Computed values

Within r²SCAN+rVV10, Ag2SeO4 [Fddd, No. 70] is found to have a heat of formation of -0.6 eV/atom. In the lab, Ag2SeO4 (Fddd) shows a formation enthalpy of -396 kJ/mol (298.15 K).

Within r2SCAN, CaBeC (calcium beryllium carbide) [Pnma, No. 62] is found to have a heat of formation of -0.2 eV/atom.